Ru(0001) on top of VN(110) / r2SCAN+rVV10 / work of separation 4.18 J/m² / work of adhesion (at most twice the metal's surface energy) 4.18 J/m² / contact angle 73 degrees / spacing 1.78 Å
LaAlO3(110) (Pm-3m) covered by Na2Te(110) (Fm-3m) / r2SCAN+rVV10 / work of separation 0.90 J/m² / shortest distance across 2.22 Å / interface dipole -0.43 eV
TaRuSb(100) (F-43m) covered by TaIr3(100) (Pm-3m) / r2SCAN+rVV10 (remark: this method failed a lab check: work of separation) / work of separation 4.02 J/m²
Ti6O(0001) (P-31c) covered by PdCu3(111) (Pm-3m) / r2SCAN+rVV10 / work of separation 4.33 J/m² / shortest distance across 2.46 Å / contact potential 0.30 eV
MoP2(021) (Cmc21) covered by Pt2Ge(10-10) (P-62m) / r2SCAN+rVV10 / work of separation 2.99 J/m² / shortest distance across 2.29 Å / contact potential 0.31 eV
Hf(0001) on top of LiNbO3(11−20) / r2SCAN+rVV10 (remark: the interface didn't stay intact; this method failed its lab check) / work of separation 2.89 J/m² / work of adhesion (at most twice the metal's surface energy) 2.89 J/m² / contact angle 71 degrees
P42/mnm IrO2(110) on R-3m Bi2Te3(0001) / r2SCAN+rVV10 (remark: this method failed a lab check: work of separation) / work of separation 0.78 J/m²
NbRuSb(100) (F-43m) covered by AgAlSe2(101) (I-42d) / r2SCAN+rVV10 / work of separation 1.47 J/m² / shortest distance across 2.50 Å / interface dipole 1.16 eV